Computed values

[SCAN+rVV10] Tl2W9Si16 (space group P1), widely separated impurity pair (remark: doubtful: it includes the strain energy of another functional's geometry): E(pair) − E(isolated defects) = -0.379 eV
[MACE-MPA-0+D3(BJ) (machine-learned potential)] Bi3Sb9Se10Cl2Te6 (space group P1), far pair: E(pair) − E(isolated defects) = 0.190 eV
[HSE03] In7GeN6As2 (space group P1), middle pair (remark: doubtful: it includes the strain energy of another functional's geometry): E(pair) − E(isolated defects) = 0.164 eV
[MS1] Al6In5CdN12 (space group Amm2), closely spaced impurity pair (remark: doubtful: it includes the strain energy of another functional's geometry): E(pair) − E(isolated defects) = 0.064 eV
[r2SCAN] In2Pd4LaSr9 (space group P1), closely spaced impurity pair (remark: doubtful: the reference from which the result counts may be unsound): E(pair) − E(isolated defects) = 0.080 eV
[HSE06] ordered Mg1.75Cd0.25Rh (space group C2/m), closely spaced impurity pair (remark: doubtful: it includes the strain energy of another functional's geometry): E(pair) − E(isolated defects) = 0.000 eV
[HSE06+D3(BJ)] Mo2Ta2SSe6I (space group Cm), widely separated impurity pair (remark: doubtful: it includes the strain energy of another functional's geometry): E(pair) − E(isolated defects) = 0.175 eV
[PET-OMat-S (machine-learned potential)] Nb2Si25C27 (space group R3m), far pair: E(pair) − E(isolated defects) = 0.028 eV
[rVV10] Ge8SnSe7 (space group P1), widely separated impurity pair (remark: doubtful): E(pair) − E(isolated defects) = -0.146 eV
[PBEsol] CaK8Se9 (space group Cm), middle dopant pair (remark: doubtful): E(pair) − E(isolated defects) = 0.301 eV
[r2SCAN+SOC] Sc3Ru3ZnGa8 (space group Pm-3m), far pair (remark: doubtful: it includes the strain energy of another functional's geometry): E(pair) − E(isolated defects) = 0.255 eV
[PET-OMAD-S (machine-learned potential)] NaTi7Al4N4 (space group Aem2), far pair: E(pair) − E(isolated defects) = -0.053 eV
[PBEsol] Ga2Au2YBa7 (space group I4/mmm), closely spaced impurity pair (remark: doubtful): E(pair) − E(isolated defects) = 0.052 eV
[PBEsol] PbCu6Pt2Sr4As7 (space group Cm), middle dopant pair (remark: doubtful: the cells may differ in a second way, such as a distortion that only some of them made, so their differences needn't come from the stated change): E(pair) − E(isolated defects) = -0.252 eV
[TM] AlGa5MgN2P5 (space group P1), closely spaced impurity pair (remark: doubtful: it includes the strain energy of another functional's geometry): E(pair) − E(isolated defects) = 0.064 eV
[HSE06] CoZn5Ti6N2 (space group Imma), widely separated impurity pair (remark: doubtful: it includes the strain energy of another functional's geometry): E(pair) − E(isolated defects) = -0.093 eV